r2SCAN+rVV10 gives Al_Ti at the 180° (100) domain wall in tetragonal BaTiO3 (coherently strained on SrTiO3, defect in the -1 charge state at (0.5, 0.5, 0.5) of the non-polar reference cell, areal defect density on the wall 1/65 Å⁻²) (remark: not checked against measurements; uncorrected for its images' field, which can attract the wall) a binding energy to the wall (positive if they attract) of 0.008 eV and a size of its energy difference between the two domains of 0.000 eV.

HSE06 + one-dimensional multiphonon theory gives the point defect Cr_Zr in monoclinic ZrO2 (P2_1/c) (spin magnetic moments of 1 and 2 μB in charge states +1 and 0, respectively) (remark: the host also self-traps holes; such values missed their lab check badly, and real capture can be far faster) a direct multiphonon capture cross-section at 300 K (hole capture at charge 0) of 7.8e-16 cm², a direct multiphonon capture cross-section at 150 K (hole capture at charge 0) of 1.2e-15 cm², a direct multiphonon capture cross-section at 450 K (hole capture at charge 0) of 5.8e-16 cm², a direct multiphonon capture coefficient at 300 K (hole capture at charge 0) of 5e-09 cm³/s and an activation energy of the capture cross-section near 300 K (hole capture at charge 0) of -0.02 eV.

r2SCAN ΔSCF gives Cl on O's site next to a vacancy of O in Cu2O (Pn-3m) (charge -1, atom: O with 4 Cu at 1.82 to 1.90 Å, 4.2 Å from the defect) (remark: such values missed their lab check) a core-level O 1s binding-energy shift (relative to the perfect crystal) of -1.06 eV, an initial-state part of the O 1s shift (relative to the perfect crystal) of -0.80 eV and a final-state (screening) part of the O 1s shift (relative to the perfect crystal) of -0.26 eV.

LAK on r2SCAN geometries gives an H atom (of a hydroxyl; nearest O at 0.963 and 2.15 Å; its O has Ga at 1.90 Å (which has 5 O), Ga at 2.00 Å (6 O)) at interstitial H (charge -1; as a hydroxyl; nearest metals Ga at 2.4 Å, Ga at 2.4 Å, Ga at 2.5 Å, In at 2.7 Å and In at 2.9 Å) in amorphous InGaZnO_x (In/Ga/Zn molar ratio 1/4/1) (remark: such values missed their lab check, which had only other elements; a learned potential made the glass; metals trap two of the electrons, and in HSE06 such forms are almost never as stable as charge +1; includes a lasting rearrangement of the glass) a quadrupole coupling C_Q of ²H of 0.296 MHz and a field-gradient asymmetry η of 0.06.

BEEF-vdW on rescaled rev-vdW-DF2 geometries predicts that W in place of one Mo atom 3.0 Å below the Mo(100) surface (remark: the same calculation in rev-vdW-DF2 missed its lab check on pure metals) has a substitution energy (W taken from solid W, Mo returned to solid Mo) of 0.00 eV and a segregation energy (from the like site 4.6 Å deep, negative if this site is favored) of -0.02 eV.

r2SCAN+rVV10 gives a freestanding HfO2 membrane with (110) faces and 6 cation layers, derived from the tetragonal P42/nmc polymorph (hkl in the 3.6 × 3.6 × 5.2 Å cell setting, 2 HCl/26 Å² adsorbed on each face) (remark: not checked against measurements; it may have no barrier to the lower form; only metastable) an effective coordination number in cation layer 1 (counted from the surface, mean of both faces) of 6.4, an effective coordination number in cation layer 2 (counted from the surface, mean of both faces) of 6.9 and an effective coordination number in cation layer 3 (counted from the surface, mean of both faces) of 6.7.

rev-vdW-DF2//r2SCAN+rVV10 predicts that the reaction SiH2Cl* → SiHCl* + H* (decomposition of an adsorbed fragment; the group's H moves to a surface Si atom that is three or more bonds from its site, and its Si atom bonds to a surface Si atom that is two bonds from its site) at the two atoms of one dimer (Si-SiH2Cl and Si-Cl) on otherwise unpassivated Si(001)-(2×1) (surface supercell of 2.36 nm²) (remark: r2SCAN+rVV10 missed its lab check on barriers; a bare dimer is flat rather than buckled in some state; a spin crossing wasn't calculated) has an activation barrier of 1.04 eV and a reverse barrier of 1.36 eV.

PBE0-D3(BJ)//ωB97X-D3(BJ) predicts that gaseous MoCpH(CO)3 (name: tricarbonyl(cyclopentadienyl)hydridomolybdenum) (remark: not checked against measurements) has a vertical ionization energy of 8.00 eV, an adiabatic ionization energy of 7.68 eV, an adiabatic electron affinity (the anion is rearranged) of 0.48 eV and an anion vertical detachment energy (the anion is rearranged) of 1.81 eV.

harmonic transition-state theory on rev-vdW-DF2 predicts that the reaction TiCpN* → TiN* + (Cp)* on N/Ti-terminated TiN(100) (remark: this method missed its lab check on barriers) has a log10 of the forward rate constant in s⁻¹ (200 °C) of -3.3, a log10 of the forward rate constant in s⁻¹ (300 °C) of -0.4, a log10 of the forward rate constant in s⁻¹ (400 °C) of 1.6 and a log10 of the backward rate constant in s⁻¹ (300 °C, per site at unit coverages) of 11.5.

r2SCAN+rVV10 gives a shorted thin-film capacitor of wurtzite-structured Zn0.67Mg0.33O(0001) with N-terminated TaN(111) as top and bottom electrodes (single-domain film of 8 cation layers, zigzag-chain ordering of the minority cation, abrupt interfaces, rocksalt TaN coherently strained to the film) (remark: not checked against measurements; an electrode reconstructed) an out-of-plane strain in the film's middle (relative to the bulk at the same in-plane lattice) of 0.1 %.

HSE06-D3(BJ)//r2SCAN+rVV10 gives the reaction O-AlEt2* + H2O → O-AlEt(OH)* + C2H6 (co-reactant's ligand exchange; following O-H* + AlEt3 → O-AlEt2* + C2H6; the grafted Al is bonded to one O and one OH of the surface) on hydroxyl-terminated α-Al2O3(0001), 15.3 bridging OH per nm² (surface supercell of 1.37 nm²) (remark: r2SCAN+rVV10 missed its lab check on barriers) an activation barrier (from the adsorbed state) of 0.79 eV, a transition-state energy (relative to the separated reactants) of 0.13 eV and a reverse barrier (from the adsorbed products) of 2.12 eV.

transition-state theory on HSE06-D3(BJ) on r2SCAN+rVV10 geometries predicts that an individual O atom on a defect-free, free-standing trigonal prismatic (1H) MoS2 monolayer (remark: not checked against measurements; bonds of the sheet break open; rough, by a factor of ten or more; no tunnelling) has a log10 of the rate of crossing the barrier through the sheet in s⁻¹ (from where it lands, 25 °C) of -52.5 and a log10 of the rate of crossing the barrier through the sheet in s⁻¹ (from where it lands, 400 °C) of -16.3.

LAK + Boltzmann transport predicts that fcc Cu(110) with one surface Cu vacancy per cell (cell cross-section parallel to the surface: 108 Å²) (remark: the same calculation in r2SCAN missed its lab check) has a diffuseness 1 - p of electron scattering (share of drift momentum lost, 0 if specular) of 0.175, an added resistivity times thickness per surface of a thick film (averaged over current directions) of 2.30 μΩ cm nm, an added resistivity times thickness per surface of a thick film (current along [1-10]) of 1.52 μΩ cm nm, an added resistivity times thickness per surface of a thick film (current along [001]) of 3.09 μΩ cm nm, a diffuse-scattering cross-section per defect of 7.0 Å² and a rise in resistivity times thickness over the clean surface's, scaled to one defect per nm² of 0.92 μΩ cm nm.

rev-vdW-DF2 gives the reaction IrF6(g) + (CH3)3CNH2(g) → Ir(s) + CH3CCH(g) + HCN(g) + 6 HF(g) (remark: this method missed its lab check, putting depositions too far uphill) an electronic reaction energy of -0.54 eV, a reaction free energy with each gas at 1 bar (200 °C) of -5.24 eV, a reaction free energy with each gas at 1 bar (300 °C) of -6.13 eV and a reaction free energy with each gas at 1 bar (400 °C) of -7.02 eV.

r2SCAN+SOC predicts that W2As3 (C2/m) (crystal structure from r²SCAN, cell edges b, c, a in order of increasing length) has a mean Fermi velocity of 3.16 ×10⁵ m/s.

r2SCAN+rVV10 gives a freestanding Hf0.5Zr0.5O2 membrane with (110) faces and 8 cation layers, derived from the polar oIII polymorph (Pca2_1) (polarization along the c axis, alternating Hf/Zr layers, coverage of 1 NH3 per 37 Å² on each surface) (remark: not checked against measurements) a spacing between cation layers 1 and 2 (counted from the surface, mean of both faces) of 1.462 Å, a spacing between cation layers 2 and 3 (counted from the surface, mean of both faces) of 2.123 Å, a spacing between cation layers 3 and 4 (counted from the surface, mean of both faces) of 1.546 Å and a spacing between cation layers 4 and 5 (counted from the surface, mean of both faces) of 2.079 Å.

scalar-relativistic PBE0 predicts that the La–Bi pair (neutral atoms, isolated) (pair energy minus the sum of the isolated-atom energies, lowest state found) (remark: not checked against measurements; lacks spin-orbit coupling, which matters here) has an interaction energy (2 Å apart) of 7.739 eV, an interaction energy (2.2 Å apart) of 1.901 eV, an interaction energy (2.4 Å apart) of -1.090 eV and an interaction energy (2.6 Å apart) of -2.330 eV.

LAK on r2SCAN geometries gives a Zn atom (bonded to 3 O and 1 H; to 4 O without the defect; 1.99 Å from the defect) at an O vacancy holding one H (charge +1; as H on metal; the missing O was bonded to 2 In and 2 Zn; nearest metals Zn at 2.0 Å, In at 2.2 Å, Zn at 2.2 Å, In at 2.3 Å and Ga at 3.7 Å) in amorphous In-Ga-Zn oxide (In:Ga:Zn = 5:1:6) (remark: such values missed their lab check; a learned potential made the glass; the sign means little, as η is near 1) a quadrupole coupling C_Q of ⁶⁷Zn of -41.0 MHz.

optB88-vdW//rev-vdW-DF2 predicts that the reaction CH2CH* + O* → C2H2* + OH* on Ru(10-15) (remark: the same calculation in rev-vdW-DF2 missed its lab check) has an activation barrier from the separately adsorbed reactants of 1.34 eV.

r2SCAN-D4//ωB97X-D3(BJ) gives the bimolecular gas-phase exchange reaction SiH3N(CH3)2 + Al(CH3)3 → SiH2(CH3)(N(CH3)2) + AlH(CH3)2 (remark: not checked against measurements) an activation enthalpy at 298 K (from separated reactants, singlet path) of 37.6 kJ/mol.

DFT (LDA) gives Ti-doped polar orthorhombic ZrO2 (Pca2₁) with Ti on 18.8% of cation sites (fully relaxed (zero stress), one Zr26Ti6O64 SQS realization, single ferroelectric domain, Voigt axes 1 ∥ long lattice vector and 3 ∥ P counted from fluorite) (remark: not checked against measurements; uncertain, as one strain is very soft) a piezoelectric constant d31 of -6.1 pm/V, a piezoelectric constant d32 of -3.6 pm/V, a piezoelectric constant d15 of -8.5 pm/V and a piezoelectric constant d24 of 11.1 pm/V.

DD-r2SCAN predicts that O on C's site next to a vacancy of C in 4H-SiC (P63mc) (in its lowest form at each charge) (remark: not checked against measurements) has a lowest principal value of the elastic dipole (positive if it expands the crystal) (charge +2, Fermi level at the valence band top) of -16.6 eV, a middle principal value of the elastic dipole (positive if it expands the crystal) (charge +2, Fermi level at the valence band top) of -7.1 eV and a highest principal value of the elastic dipole (positive if it expands the crystal) (charge +2, Fermi level at the valence band top) of 16.2 eV.

r2SCAN with a full core hole predicts that an O atom (neighbours Ga at 1.83 Å (which has 5 O), Zn at 1.90 Å (4 O), In at 2.12 Å (6 O)) in amorphous InGaZnO_x (In/Ga/Zn molar ratio 3/1/2) (sample 4, generated by quenching, no defect introduced, smeared by 1 eV, energy axis anchored to the peak position measured for ZnO) (remark: not checked against measurements; a learned potential made the glass) has a peak cross-section of the O K-edge absorption (1st of 3 peaks) of 1.42 Mb, a peak cross-section of the O K-edge absorption (2nd of 3 peaks) of 0.70 Mb and a peak cross-section of the O K-edge absorption (3rd of 3 peaks) of 0.49 Mb.

scalar-relativistic LDA predicts that the He–Sb pair (neutral atoms, isolated) (b = 0 trajectory on the lowest electronic state found, as a function of relative translational energy) (remark: not checked against measurements) has a distance of closest approach (at 1 eV) of 2.049 Å, a distance of closest approach (at 3 eV) of 1.506 Å, a distance of closest approach (at 10 eV) of 1.185 Å, a distance of closest approach (at 30 eV) of 0.938 Å, a distance of closest approach (at 100 eV) of 0.677 Å and a distance of closest approach (at 300 eV) of 0.4601 Å.

a mean-field microkinetic model on optB88-vdW//rev-vdW-DF2 (worse than guessing on published processes) gives thermal ALD of Mo3Si on Si-terminated Mo3Si(110) from MoF5, then Si2Cl6, then H2 (doses: 10 Pa for 2 s then 100 Pa for 10 s then 100 Pa for 10 s, with 5 s purges) (remark: this model missed its lab check; growth from the precursor alone may be false; saturation is unsure, as dense layers rebuild the surface; no growth of Mo3Si; that may be false, as this functional puts deposition too far uphill; not yet steady) a net Mo growth per cycle (100 °C) of 0.12 atoms/nm² and a net Si growth per cycle (100 °C) of -0.0051 atoms/nm².

r2SCAN + T-matrix and Boltzmann transport gives a vacancy on As's site in zinc-blende InAs (F-43m) (charge +1, no free-carrier scattering) (remark: this method missed its lab check on dopants that give free carriers; the defect's scattering is probably a little low; the host's gap nearly or wholly closes in this functional; a lower structure may have been missed; this charge state may not be the stable one) a lattice thermal conductivity at 300 K (1e17 defects/cm³) of 24.0 W/(m K), a lattice thermal conductivity at 300 K (1e18 defects/cm³) of 22.4 W/(m K), a lattice thermal conductivity at 300 K (1e19 defects/cm³) of 16.3 W/(m K), a lattice thermal conductivity at 300 K (1e20 defects/cm³) of 8.03 W/(m K) and a lattice thermal conductivity at 300 K (1e21 defects/cm³) of 3.20 W/(m K).

RPBE//rev-vdW-DF2 predicts that the reaction acac* → CH3C(O)CHC(CH2)O* + H* on Sc/Si-terminated ScSi(010) (axes c < a < b) (acac: acetylacetonate) (remark: the program warned about an electronic state) has an activation barrier from the adsorbed reactant of 0.67 eV.

harmonic transition-state theory on rev-vdW-DF2 predicts that the reaction P2* → 2 P* on Si-terminated CoSi2(111) (remark: this method missed its lab check on barriers; the saddle has no imaginary mode on a rigid slab) has a log10 of the forward rate constant in s⁻¹ (200 °C) of 8.7, a log10 of the forward rate constant in s⁻¹ (300 °C) of 9.4, a log10 of the forward rate constant in s⁻¹ (400 °C) of 9.9 and a log10 of the backward rate constant in s⁻¹ (300 °C, per site at unit coverages) of 11.9.

transition-state theory on PBE0-D3(BJ) predicts that the gas-phase reaction SiH2(NEt2)2 + HF → SiH2F(NEt2) + HNEt2 (remark: not checked against measurements; the barrier from the reactants' complex may be much higher) has a log10 of the rate per molecule in s⁻¹ under 100 Pa of the co-reactant (200 °C) of 1.4, a log10 of the rate per molecule in s⁻¹ under 100 Pa of the co-reactant (300 °C) of 1.5 and a log10 of the rate per molecule in s⁻¹ under 100 Pa of the co-reactant (400 °C) of 1.6.

BEEF-vdW on rev-vdW-DF2 geometries gives an ordered monolayer of the carboxylic acid C3H6O2 (R-COOH → RCOO* + ½ H2, R = ethyl) on clean Co(0001) (areal density 4.76 nm⁻², 1-molecule supercell) (remark: this kind of calculation missed its lab check; such changes were mostly too negative) a change in work function on coating of -1.40 eV.

DFT-r2SCAN gives an O atom (bonded to 2 In and 1 Ga; 3.87 Å from the defect) at an O vacancy (charge 0; the missing O was bonded to 2 In and 1 Ga; nearest metals In at 1.9 Å, In at 1.9 Å, Ga at 3.0 Å, In at 3.1 Å and Ga at 3.5 Å) in am-InGaZnO4 (remark: such values missed their lab check; a learned potential made the glass) a quadrupole coupling C_Q of ¹⁷O of 4.91 MHz and a field-gradient asymmetry η of 0.41.

r2SCAN-D4/SMD//B3LYP-D4 gives the wet-etch step in which HF and H3O⁺ in water jointly break the Si-N bond of the SiCN cluster model Si(CH3)3-NHSiH3 (3 more waters included explicitly, 1 mol dm⁻³ etchant with its components already associated, proceeds directly with no adduct) (remark: this method missed its lab check; the change with temperature is unreliable; ωB97M-V's Si-N barriers are far below those from measured etch rates) a log10 of the Eyring rate per bond in s⁻¹ (80 °C, 1 mol/L of preassociated etchant) of 7.7.